* SiC (F-43m), intrinsic stacking fault on (111), repeated every 50 Å: HSE06 on r2SCAN geometries theoretical band gap without the fault 2.226 eV